formula; symmetry; case; method; remark; result
α-cristobalite SiO2(101) with 4.9 single silanols per nm²; -; "reaction O-Si(OMe)3* + H2O → O-Si(OH)(OMe)2* + MeOH (co-reactant's ligand exchange; following O-H* + Si(OMe)4 → O-Si(OMe)3* + MeOH; the grafted Si is bonded to one O of the surface), 1.63 nm² cell"; transition-state theory on rev-vdW-DF2//r²SCAN+rVV10; "r2SCAN+rVV10 missed its lab check on barriers; a higher saddle may lie on the way"; "log_10 k(300 °C) for barrier crossing by the adsorbed reactant (k in s⁻¹) 1.7; log_10 k(400 °C) for barrier crossing by the adsorbed reactant (k in s⁻¹) 3.0"
Al_Si near the Si3N4/Al0.25Ga0.75N polar-face interfaces; -; d = 2.6 Å into a-Si3N4 from the metal-polar (0001) Al0.25Ga0.75N interface (#1), 4 N nearest neighbours; HSE06; "one site in one model; involves a charge at which the stack's own anions bond to each other; the defect moves or rebonds away from this site; not converged with the cell's size; this method missed its lab check"; "trap energy ET − Ev in Al0.25Ga0.75N band-edge reference, vertical transition +2 → +1 1.97 eV; Franck-Condon shift in the final state of the +2 → +1 charge transition 0.91 eV; trap energy ET − Ev in Al0.25Ga0.75N band-edge reference, vertical transition +1 → +2 0.35 eV; Franck-Condon shift in the final state of the +1 → +2 charge transition 0.72 eV; ΔQ = (Σ mi ΔR_i²)^½ between charge states +2 and +1 2.0 amu^½ Å"
zinc-blende ZnS(110) slab bearing two intact H2S, one SH and one H for every three surface Zn atoms; -; "band of the S-H stretch of hydrogen-bonded SH2 bonded to Zn (the higher in wavenumber of 2 such; one mode per cell), slab model with a cell area of 1.2 nm²"; r²SCAN+rVV10; not checked against measurements; infrared intensity I⊥ (per cell, field perpendicular to the surface plane) 36 km/mol
amorphous indium-gallium oxide (1:5 In:Ga); -; "In atom (bonded to 5 O; to 6 O without the defect; 2.19 Å from the defect) at an O vacancy (charge 0; the missing O was bonded to 1 In and 2 Ga; nearest metals Ga at 1.5 Å, Ga at 1.7 Å, In at 2.2 Å, Ga at 3.5 Å and Ga at 3.6 Å)"; r2SCAN; "such values missed their lab check, which had only other elements; a learned potential made the glass"; "nuclear quadrupole interaction constant C_Q(¹¹⁵In) -185 MHz; asymmetry ηQ of the quadrupole coupling tensor 0.35"
3C-SiC (F-43m) with Tl on 6.25% of the C sites (3.0×10²¹ cm⁻³); -; periodic array of neutral dopants, at the undoped r2SCAN lattice, no spin-orbit coupling; LAK on r²SCAN geometries; "not checked against measurements; its carriers are neither clearly free nor bound"; "magnetic moment per dopant atom 1.07 Bohr magnetons; Tl magnetic moment 0.26 Bohr magnetons; magnetic moment on the neighbours of Tl 0.17 Bohr magnetons"
Al(CH3)2Cl* → Al(CH3)2* + Cl* on the Al-terminated Al3Ti(110) surface with 3.6 CH3CH(CH3)O/nm² preadsorbed; -; periodic surface cell of 1.4 square nanometres; rev-vdW-DF2; "the saddle has no imaginary mode on a rigid slab; the layer rearranges into a higher form than its reference, and a lower one may exist"; "transition-state Al–Cl bond length for the bond being broken 2.48 Å; total net Bader charge of the adsorbed species in the TS geometry -0.06 e; ZPVE correction to the forward barrier height 0.01 eV"
OsAl; Pm-3m, #221; one P atom captured by the Os monovacancy, P with 7 Os and 4 Al neighbors, one Al leaving its site to form the antisite Al_Os, incl. vacancy formation, μ_P from PH3 consumed and H2 released, μ_Os from pure Os; PBEsol on rescaled r²SCAN geometries; not checked against measurements; "solution energy without ZPE correction 0.02 eV; E_sol incl. r2SCAN ZPE -0.16 eV"
oxygen vacancy (V_O) in amorphous gallium zinc oxide with Ga:Zn = 5:1; -; structure 5, 174 atoms per cell; DD-PBE0 + transition-state theory with r²SCAN prefactors; "a learned potential made the glass; not checked against measurements; corrected for the glass's own relaxation"; "Arrhenius activation energy of the defect diffusivity (q = +2, 100–400 °C) 1.34 eV; log10 of the diffusion pre-exponential factor D0 in cm²/s, charge state +2, 100 to 400 °C -2.2"
regular Si-Si bond with added F near the interface of SiO2 on Si0.75Ge0.25(001) strained to Si; -; Si0.75Ge0.25 side of interface 1, d = 1.6 Å; HSE06; "one site in one model; its depth differs with its charge; not checked against measurements"; F trapping energy relative to the F interstitial 8.4 Å into Si0.75Ge0.25 (positive = bound), EF = EC of Si0.75Ge0.25 1.12 eV
Ti_Mo substitution at the coincidence-site-lattice interface between tetragonal MoSi2(110) and bcc Ta(110); -; A = 1.06 nm² per solute, coincidence lattice of 3:7 surface meshes, azimuthal rotation 24.7°, Ta strained by 1.4% and -3.1%; r2SCAN; "not checked against measurements; an idealized interface, with no sites tried inside the Ta"; segregation energy at the most stable site, relative to a substitutional site in bulk MoSi2 (negative = favorable segregation) -0.36 eV
amorphous In-Ga-Zn oxide (In:Ga:Zn = 3:2:1); -; "O atom (bonded to 3 In and 1 Zn; 2.83 Å from the defect) at interstitial H (charge -1; as a hydroxyl; nearest metals Ga at 2.3 Å, In at 2.5 Å, Ga at 2.5 Å, In at 2.6 Å and In at 2.9 Å)"; HSE06 on r²SCAN geometries; "such values missed their lab check; a learned potential made the glass; metals trap two of the electrons, and in HSE06 such forms are almost never as stable as charge +1; includes a lasting rearrangement of the glass; the sign means little, as η is near 1"; ¹⁷O QCC (C_Q) -1.47 MHz
adsorbed Bi monomer on clean W2N(001) in the tetragonal β-Mo2N-type phase; -; -; rev-vdW-DF2; "the same calculation in r2SCAN+rVV10 missed its lab check on barriers; the surface is metastable, as it has a lower form"; lowest hopping diffusion barrier 1.504 eV
protolytic elimination of HF from NbF5 + CH3SH to form Nb(CH3S)F4 in the gas phase; -; -; transition-state theory with Eckart tunneling on r²SCAN-D4//ωB97X-D3(BJ); the same calculation in ωB97M-V missed its lab check on rates; "common logarithm of the high-pressure limiting rate coefficient in cm³ molecule⁻¹ s⁻¹ at 100 °C -18.0; common logarithm of the high-pressure limiting rate coefficient in cm³ molecule⁻¹ s⁻¹ at 200 °C -16.8; common logarithm of the high-pressure limiting rate coefficient in cm³ molecule⁻¹ s⁻¹ at 300 °C -16.2; common logarithm of the high-pressure limiting rate coefficient in cm³ molecule⁻¹ s⁻¹ at 400 °C -15.8"
In2S2Se monolayer, α-In2Se3 structure, sulfur-indium-selenium-indium-sulfur from the bottom; -; octahedral-metal form with centred middle anion (AbCaB), at the polar phase's lattice; LDA; not checked against measurements; energy measured from that of the polar configuration -80.70 meV per 5-atom cell
amorphous gallium-zinc oxide (1:1 Ga:Zn); -; "O atom (bonded to 1 Ga and 3 Zn; 2.92 Å from the defect) at interstitial H (charge -1; as a hydroxyl; nearest metals Zn at 2.2 Å, Zn at 2.5 Å, Ga at 2.7 Å, Ga at 2.8 Å and Ga at 3.0 Å)"; LAK on r²SCAN geometries; "such values missed their lab check; a learned potential made the glass; metals trap two of the electrons"; ¹⁷O QCC (C_Q) 2.83 MHz
one F atom on suspended 1H-MoS2 monolayer with a closest-spaced top–bottom pair of S vacancies; -; -; rev-vdW-DF2 on r²SCAN+rVV10 geometries; "r2SCAN+rVV10 missed the one such barrier measured; bonds of the sheet break open; only between two bound sites, not for getting free; leaving the opening costs more; partly strain, at r2SCAN+rVV10's lattice constant"; penetration barrier through the sheet from the landing site 2.39 eV